Calculations on Cs4Br3I (Cmmm) with GGA-PBEsol yield a lowest zone-centre optic mode frequency (negative when imaginary) of 22.70 cm^-1, an average electronic part of the relative permittivity of 2.716 and a directionally averaged long-wavelength refractive index of 1.648.
Calculations on trigonal RbNaPH (P3m1, #156) with HSE yield a calculated E_gap of 1.81 eV.
Calculations on GaAl2As3 (P63mc) with PET-OMat-S (machine-learned potential) yield a V/N of 23.6 A^3/atom.
With r2SCANh, we obtain for rhombohedral Ga₂Al₂P₃Sb (R3m, #160) a calculated E_gap of 0.96 eV.
Calculations on Ag2Al2SSe3 (C2) (+1.2% uniaxial strain along [100]) with PET-OMAD-S (machine-learned potential) yield an E(ε) − E(0) of 0.439 meV atom⁻¹ and a uniaxial stress (tension positive) of 0.523 GPa.
With r²SCAN, we obtain for rhombohedral SbRuO₃ (R3c, #161) a θD from elastic constants of 342.7 K.
With MS-B86bl, we obtain for orthorhombic Ti₃Sn (Cmcm, #63) a V/N of 17.9 A^3/atom.
Calculations on tetragonal CaNiSi (P4/nmm, #129) with PET-OMat-S (machine-learned potential) yield a formation energy per atom of -0.56 eV per atom.